DFT results

rev-vdW-DF2 gives Ti(N(CH3)2)3Cp adsorbed on Si-terminated C54-TiSi2(111) precovered with 8.8 Cl per nm² (1.82 nm² cell) (remark: may include a further rebuilding of the surface) a d_max(Ti-N) within the adsorbate of 1.97 Å, a d_max(C-N) within the adsorbate of 1.46 Å, a d_max(Ti-C) within the adsorbate of 2.42 Å and a d_max(C-C) within the adsorbate of 1.42 Å.